Calculated properties

We ran rev-vdW-DF2 on CH3O adsorbed on Ru(0001) precovered with 1.9 (EtCp) per nm² (1.59 nm² cell) and found that its d(O_ads–Ru_surf), shortest is 2.19 Å, its adsorbate C–H bond length is 1.10 Å and its adsorbate C–O bond length is 1.42 Å.